Calculated properties

[GGA-PBEsol] HfSiC₂ [No. 156] (remark: doubtful): electron effective mass = 0.78 m_e
[DFT-LDA] lithium thallium fluoride LiTlF₄ [No. 166]: electron effective mass = 0.61 m_e
[GLLB-SC] Sb₂SSeTe [No. 160]: electron effective mass = 0.32 m_e
[DFT-LDA] magnesium zinc oxide MgZnO₂ [No. 123]: electron effective mass = 0.25 m_e
[PBE+D3(BJ)] tin platinum sulfide SnPtS₄ [No. 10]: electron effective mass = 0.48 m_e
[GGA-PBE] InGaO3 [Cm], +2% uniaxial strain along [010], other dimensions held: electron effective mass = 0.17 m_e
[GGA-PBEsol] B₂Te₅ [No. 87]: electron effective mass = 0.33 m_e
[r2SCAN+D3(BJ)] Bi₂Sb₂S₃Te₃ [No. 160], +3% biaxial strain in (001), no Poisson relaxation (remark: doubtful: the k-points may have missed a band edge, or a crossing of bands): electron effective mass = 0.42 m_e
[WC] Zr₃Si₃N₈ [No. 166]: electron effective mass = 0.49 m_e
[GGA-PBE] Hf₃Si₃N₈ [No. 174]: electron effective mass = 0.42 m_e
[GGA-PBE] Na₂As₂SnS₆ [No. 147]: electron effective mass = 0.39 m_e
[PBEsol+D3(BJ)] MgAl₂SiO₆ [No. 164], under biaxial strain of -1.5% in the (0001) plane: electron effective mass = 0.47 m_e
[PBE+U] strontium hafnium titanium oxide Sr₂HfTiO₆ [No. 123]: electron effective mass = 0.65 m_e
[GGA-PBEsol] AlInGa2O6 [P-3m1], +1% biaxial strain in the (0001) plane, other dimensions held: electron effective mass = 0.23 m_e
[rev-vdW-DF2] zinc tin oxide ZnSnO₂ [No. 129]: electron effective mass = 0.37 m_e
[GGA-PBE] K₃SbTe₄ [No. 161], ε_[11-20] = -1.6%, uniaxial: electron effective mass = 0.46 m_e